| Crystal | Symmetry | Method | Density of states within about 0.4 eV of the Fermi level [states/eV per atom] | Energy of mixing from CoGa and CoAl in the Pm-3m structure [meV/atom] |
|---|---|---|---|---|
| tetragonal Co2AlGa | P4/mmm | r²SCAN | 0.431 | -1.541 |